{"compound": "monoclinic Sc6As5Se", "space_group": "C2/m", "system": "neutral native Sc interstitial, 36-atom supercell", "method": "DFT-r2SCAN", "DOS within ~0.4 eV of EF [states/eV per atom]": 0.369}